Computed values

* adsorbed CHCCH on the Si-terminated (011) facet of PtSi (axes chosen so that b < a < c): rev-vdW-DF2 q_ads (Bader) -1.25 e, ΔΦ_ads at an area of 1.58 nm² per adsorbate -0.19 eV, ω_max of the adsorbate (harmonic) 3079 cm⁻¹
* anatase TiO2 co-doped with 1 Y on Ti and 1 F on O sites per 8 formula units, most stable configuration found, fully relaxed cell, Cm symmetry, parent anatase axes a ≤ b: LDA (remark: not checked against measurements; functionals give different space groups; includes local shifts around the defects) avg. Ti polar shift ∥ a 0.015 Å, average polar displacement of Ti along b 0.000 Å, c component of the average Ti polar displacement 0.056 Å
* amorphous In-Ga-Zn oxide (In:Ga:Zn = 1:3:2), Ga atom (bonded to 4 O; 1.90 Å from the defect) at an O vacancy (charge +2; the missing O was bonded to 3 Ga; nearest metals Ga at 1.9 Å, Ga at 1.9 Å, Ga at 2.4 Å, Zn at 2.7 Å and Zn at 3.1 Å): LAK on r2SCAN geometries (remark: such values missed their lab check; a learned potential made the glass) C_Q(⁷¹Ga) 26.2 MHz
* beta-Si3N4 [P63/m], Sb on Si's site, charge -1, Sb relaxed off the site, like an interstitial beside a vacancy: HSE06 (remark: its small supercell probably lowers the symmetry) shortest Sb–N distance among the neighbors of Sb and of its initial site 2.03 Å, Sb–N bond-stretching force constant (closest N atom among the neighbours of Sb and of its original site) 13.0 eV/Å², length of each of the 2nd through 3rd shortest Sb–N contacts, counting neighbors of Sb and of its unrelaxed position 2.05 Å, spring constant for stretching between antimony and each of the 2nd through 3rd closest nitrogen atoms adjacent to it or to its initial position 12.0 eV/Å², interatomic distance between Sb and the 4th nearest of the nitrogen atoms neighboring it or its starting position 3.50 Å, longitudinal spring constant between antimony and its 4th nearest nitrogen atom among the neighbors of its relaxed and initial positions -1.0 eV/Å²
* gaseous TaF5(C2H4): PBE0-D3(BJ) molecular dipole 2.63 D, energy of the highest occupied molecular orbital -9.54 eV, calculated E_LUMO − E_HOMO 7.20 eV, zero point energy 170.3 kJ/mol, standard absolute molar entropy, 298 K 430 J/(mol K), harmonic vibrational frequency of the most intense IR band 647 cm⁻¹
* Cl–Kr pair (neutral atoms, isolated), CM-frame energies, classical scattering off the repulsive wall of the lowest electronic state found: scalar-relativistic CCSD(T) (remark: not checked against measurements) momentum-transfer cross section at 100 eV 4.11 Å², momentum-transfer cross section at 300 eV 2.40 Å², momentum-transfer cross section at 1000 eV 1.14 Å²
* the aqueous cleavage of the Si-O bond of Si(OSiH3)F2-OSiH3 (a cluster model of SiO2) by H2O2 (keeping its O-O bond), 3 further explicit waters, etchant at 1 mol/L, associative path: r2SCAN-D4/SMD//B3LYP-D4 (remark: this method missed its lab check) effective activation Gibbs energy at 25 °C (maximum rise above the lowest preceding minimum, reactants included) 69.0 kJ/mol, base-10 logarithm of the per-bond Eyring rate in s⁻¹ at 25 °C and an etchant concentration of 1 mol L⁻¹ 0.7
* 3C-CSi, C_i center, 3C polytype, charge +1, spin 1/2, about D2 symmetry, nucleus: Si with 4 C at 1.88 to 1.90 Å, 3.49 Å from the atom with the most spin, mean of 4 alike: HSE06 Voronoi spin population of the atom 0.001 electrons
* fluorinated α-Al2O3(0001), with 15.3 bridging F per nm², band of the Al-F stretch of F bonded to two Al (mixed with the skeletal bend at Al bonded to three F and three O; motion of the slab's own bonds; 20 modes per cell), 1.4 nm² supercell: PBEsol average bond length for the stretching mode 1.765 Å
* a-In–Ga–Zn–O with cation ratio In:Ga:Zn = 3:1:2, O atom (bonded to 1 In, 1 Ga and 1 Zn; 3.79 Å from the defect) at interstitial H (charge -1; as a hydroxyl; nearest metals Zn at 2.3 Å, Zn at 2.5 Å, In at 2.8 Å, In at 2.8 Å and Zn at 2.9 Å): r²SCAN (remark: such values missed their lab check; a learned potential made the glass; it may ionize in a larger cell; metals trap two of the electrons, and in HSE06 such forms are almost never as stable as charge +1) electric quadrupole coupling constant C_Q of the O-17 nucleus -4.92 MHz, quadrupolar asymmetry 0.86
* a-InGaZnO4 (cooling rate 3 K/ps), Zn atom (bonded to 4 O at 1.86 to 2.05 Å), defect-free quenched configuration #7: HSE06 on r2SCAN geometries (remark: such values missed their lab check; a learned potential made the glass) nuclear quadrupole coupling constant C_Q of ⁶⁷Zn -22.4 MHz
* dissociation of adsorbed Nb(CH3O)2 into adsorbed Nb(CH3O) and CH3O on the Si-terminated NbSi2(10-12) surface: r2SCAN+rVV10//rev-vdW-DF2 (remark: this method puts whole depositions too far uphill) ΔEr (each adsorbed species calculated separately) -0.38 eV